DFT results

Crystal	Case	Functional	Remark	Result
(110) face of tungsten with a half monolayer of atomic oxygen adsorbed in threefold hollow positions (2×1 periodicity)	reaction Hf(NMe2)4 → C8H23HfN4* + H* (by C-H scission, on the surface's metal atoms; Hf(NMe2)4 = tetrakis(dimethylamido)hafnium) at a full inhibitor layer of butanethiol (bound by BuSH → C4H9S* + ½ H2; 5.3 per nm²), 1.70 nm² cell, gas at 10 Pa	transition-state theory on optB88-vdW//r2SCAN+rVV10	not checked against measurements; from a constrained structure, not a true saddle; the final products' energy is unknown; with estimated vibrations	lg(r_net / s⁻¹) per site, competing pathways excluded, T = 150 °C -45.4; lg(r_net / s⁻¹) per site, competing pathways excluded, T = 250 °C -38.1; lg(r_net / s⁻¹) per site, competing pathways excluded, T = 350 °C -33.1
(-111) facet of monoclinic HfO2 bearing 2.3 terminal and 2.3 bridging hydroxyl (OH) groups per square nanometer	reaction [C6H6N]* + Ru(EtCp)2 → EtCp* + [C6H6N]Ru(EtCp) (Ru(EtCp)2 = bis(ethylcyclopentadienyl)ruthenium) at a full inhibitor layer of aniline (bound by aniline + OH* → C6H6N* + H2O; 4.6 per nm²), less one molecule per cell,, 1.31 nm² cell, gas at 10 Pa	transition-state theory on rev-vdW-DF2//r2SCAN+rVV10	not checked against measurements; from a constrained structure, not a true saddle; with estimated vibrations	log10[k(250 °C)/s⁻¹] for the adsorbed precursor state reacting -49.6
bare Ru(0001)	(cyclopentadienyl)tris(dimethylamido)hafnium adsorbed on a full inhibitor layer of butyltrihydroxysilane (bound by Si(nBu)(OH)3 → SiC4H11O3* + ½ H2; 5.1 per nm²), 1.57 nm² cell	optB88-vdW//r2SCAN+rVV10	not checked against measurements	E_ads of the molecule (negative = bound) -0.95 eV
a-SiO2 with a surface OH coverage of 4.1 per nm²	reaction O-[C3H9Si]* + Al(iBu)3 → O-Al(iBu)2* + [C3H9Si]iBu (Al(iBu)3 = triisobutylaluminium) at a full inhibitor layer of (dimethylamino)trimethylsilane (bound by SiMe3(NMe2) + H* → SiC3H9* + C2H7N; 2.8 per nm²), less one molecule per cell,, 1.45 nm² cell	HSE06-D3(BJ)//r2SCAN+rVV10	not checked against measurements; one patch of a glass that a learned potential made; the slab has a lower form	E_TS relative to the separated reactants 1.48 eV; activation barrier from the adsorbed state 2.59 eV
OH-terminated a-MoO3 (4.1 OH/nm²) as a model for molybdenum native oxide	reaction O-H* + HfCl4 → O-HfCl3* + HCl at a full inhibitor layer of pyridine (bound by pyridine → C5H4N* + H*; 2.0 per nm²), 1.46 nm² cell, gas at 10 Pa	transition-state theory on HSE06-D3(BJ)//r2SCAN+rVV10	not checked against measurements; a structure isn't fully relaxed; from a constrained structure, not a true saddle; its electronic state is in doubt; one patch of a glass that a learned potential made; with estimated vibrations	lg(r_net / s⁻¹) per site, competing pathways excluded, T = 150 °C -1.1; lg(r_net / s⁻¹) per site, competing pathways excluded, T = 250 °C 1.6; lg(r_net / s⁻¹) per site, competing pathways excluded, T = 350 °C 3.4
Cu(111) (clean surface)	reaction Ru(tmm)(CO)3 → Ru(tmm)(CO)2* + CO* (Ru(tmm)(CO)3 = tricarbonyl(trimethylenemethane)ruthenium), 0.88 nm² cell	r2SCAN+rVV10	not checked against measurements	adsorbed-product state energy with respect to the isolated reactants -1.67 eV
β-Si3N4(0001) (surface groups per nm²: 6.0 Si-H, 6.0 NH)	reaction Si-H* + HfCp(NMe2)3 → Si-NMe2* + HfH(C5H5)(NMe2)2 (HfCp(NMe2)3 = (cyclopentadienyl)tris(dimethylamido)hafnium), 1.50 nm² cell, gas at 10 Pa	transition-state theory on HSE06-D3(BJ)//r2SCAN+rVV10	r2SCAN+rVV10 missed its lab check on sticking probabilities; with estimated vibrations	log10[k(250 °C)/s⁻¹] for the adsorbed precursor state reacting -6.7
Si(100)-(2×1), with one H on each dimer atom, carrying the product of Si-H* + Ru(EtCp)(dmpd) → Si-Ru(EtCp)* + Hdmpd	reaction Ru(EtCp)* + H2 → RuH* + EtCpH, 1.18 nm² cell, gas at 10 Pa	transition-state theory on HSE06-D3(BJ)//r2SCAN+rVV10	not checked against measurements; other bonds change too; the reference surface relaxed to a lower form	Arrhenius-form activation energy for release of the gaseous product from the surface at 250 °C 2.20 eV; decadic logarithm of the rate constant for release of the gaseous product from the surface in s⁻¹ at 250 °C -2.3
disordered RuO2 layer on Ru(0001), with 3.8 OH per nm² (a model of ruthenium's native oxide), carrying the product of O-H* + RuO4 → O-RuO3(OH)*	H2 adsorbed, 1.57 nm² cell	r2SCAN+rVV10	one patch of a glass that a learned potential made; the reference surface relaxed to a lower form	shortest hydrogen–ruthenium distance, from the molecule to the surface 1.97 Å; relative lengthening of the adsorbate's most stretched H-H bond on adsorption 6 %; net Bader charge of the adsorbed molecule 0.07 e
clean TiN (100) facet	reaction Mo(CO)6 → Mo(CO)5* + CO* at a full inhibitor layer of benzotriazole (bound by benzotriazole → C6H4N3* + ½ H2; 5.0 per nm²), 1.78 nm² cell, gas at 10 Pa	transition-state theory on r2SCAN+rVV10	not checked against measurements; from a constrained structure, not a true saddle; with estimated vibrations	log10 of the frequency factor for reaction of the adsorbed molecule in s⁻¹ at 250 °C 10.6; log10[k(250 °C)/s⁻¹] for the adsorbed precursor state reacting -60.0
Co(0001) (clean surface)	tris(acetylacetonato)ruthenium adsorbed, 1.47 nm² cell	optB88-vdW//r2SCAN+rVV10	not checked against measurements; crowded by its periodic images; the adsorbed molecule has a nearly broken bond	E_ads of the molecule (negative = bound) -2.35 eV
amorphous WO3 with 4.1 × 10¹⁴ OH/cm² (model of W native oxide)	MoCl5 adsorbed on a full inhibitor layer of trimethoxy(propyl)silane (bound by Si(nPr)(OMe)3 + H* → SiC5H13O2* + CH4O; 2.0 per nm²), less one molecule per cell,, 1.46 nm² cell	HSE06-D3(BJ)//r2SCAN+rVV10	not checked against measurements; one patch of a glass that a learned potential made	E_ads of the molecule (negative = bound) -1.07 eV